{"compound": "tetragonal AgCu", "space_group": "P4/mmm", "method": "v2-sregTM", "computed E_gap [eV]": 0.00}